First-principles data

* elementary step CH3OH* ⟶ CH2OH* + H* on a Ru(0001) surface precovered with 2,4-dimethylpentadienyl (C7H11) at 1.3 nm⁻², 1.59 nm² cell, dmpd: 2,4-dimethylpentadienyl: r²SCAN+rVV10//rev-vdW-DF2 (remark: the same calculation in rev-vdW-DF2 missed its lab check on clean surfaces' barriers; the clean surface's cell may differ in width) coverage-induced shift of the transition-state energy from its clean-surface value, both relative to the gas phase 0.15 eV